Q: What does r2SCAN meta-GGA give for Ni2AuCuSn4 (P-3m1)?
A: The unit-cell parameter a is 4.067 Å, the unit-cell edge length c is 10.40 Å, the theoretical density is 9.502 g/cm^3 and the ⟨dNN⟩ is 2.586 Å.

Q: What does HSE03 give for the V-Re compound VRe8 (I4/mmm, tetragonal)?
A: The density of states within about 0.2 eV of the Fermi energy is 0.738 states/eV per atom.

Task: estimate the r2SCAN meta-GGA result for Si3C4 (C2/m, monoclinic) (shear strain of +3% between the [100] and [010] directions).
Answer: electron effective mass 0.38 m_e

Task: estimate the PET-OMat-S (machine-learned potential) result for NaLiCrO4 (I-4).
Answer: arithmetic mean of the Voigt and Reuss shear moduli 11.10 GPa, polycrystalline Young's modulus (Hill) 29.84 GPa, C11 43.32 GPa, C12 23.83 GPa, C13 27.53 GPa and C33 43.27 GPa

Q: What does HSE06 hybrid DFT give for the Rh-Cu-Al compound RhCu2Al4 (C2/m, monoclinic)?
A: The density of states within about 0.2 eV of the Fermi energy is 0.263 states/eV per atom.

Task: estimate the rVV10 result for C20H14S2 (P21/c, monoclinic) (at 1 GPa).
Answer: electron effective mass 1.74 m_e

Task: estimate the BEEF-vdW result for cadmium tin selenide (Cd4SnSe5) (I4/mmm, tetragonal) (+0.75% strain applied along the [110] axis).
Answer: mean atomic volume 25.2 Å^3/atom

Q: What does PET-OMAD-S (machine-learned potential) give for In5P2As2Sb (R3m, rhombohedral)?
A: The arithmetic mean of the Voigt and Reuss shear moduli is 24.46 GPa, the polycrystalline Young's modulus (Hill) is 63.69 GPa, the C11 is 90.08 GPa, the C12 is 37.35 GPa, the C13 is 31.68 GPa and the C33 is 100.8 GPa.

Task: estimate the r2SCAN meta-GGA result for barium scandium manganese oxide (Ba3ScMn2O9) (P-3m1, trigonal).
Answer: unit-cell parameter a 5.632 Å, unit-cell edge length c 6.913 Å, theoretical density 6.215 g/cm^3 and ⟨dNN⟩ 2.097 Å

Task: estimate the rev-vdW-DF2 result for S8O (Pca21) (at 6 GPa).
Answer: electron effective mass 1.07 m_e

Task: estimate the r2SCAN meta-GGA result for manganese carbide (Mn5C3) (I4/mcm, tetragonal) (in the unit cell of Mn5B3).
Answer: ⟨dNN⟩ 2.089 Å and C-site bond distance averaged over the first neighbor shell 2.278 Å

Task: estimate the r2SCAN meta-GGA result for rubidium rhenium hydride (Rb3ReH6) (Fm-3m, cubic).
Answer: total magnetic moment per atom 0.20 μ_B/atom